vapor-phase SiH$_2$ insertion into a bond of SiH$_2$Cl$_2$ producing SiH$_2$ClSiH$_2$Cl
functional: ωB97X-D3(BJ)
reaction entropy at 298 K and 1 bar: -152.1 J/(mol K)
zero-point contribution to the reaction enthalpy: 14.8 kJ/mol

the gas-phase silylation SiCl4 + SiH2Cl2 → SiHCl2SiCl3 + HCl
functional: ωB97X-D3(BJ)
reaction entropy at 298 K and 1 bar: 1.5 J/(mol K)
zero-point contribution to the reaction enthalpy: -6.0 kJ/mol

formation of IrH(CO)$_2$ and BH$_2$OC(CH$_3$)(CHC(CH$_3$)(O)) from Ir(acac)(CO)$_2$ and BH$_3$ via gas-phase ligand exchange, acac: acetylacetonate
functional: ωB97X-D3(BJ)
reaction entropy at 298 K and 1 bar: 41.5 J/(mol K)
zero-point contribution to the reaction enthalpy: 9.0 kJ/mol

gas-phase ligand exchange NiCp2 + AlH3 → NiHCp + AlH2Cp
functional: ωB97X-D3(BJ)
reaction entropy at 298 K and 1 bar: 58.0 J/(mol K)
zero-point contribution to the reaction enthalpy: 2.3 kJ/mol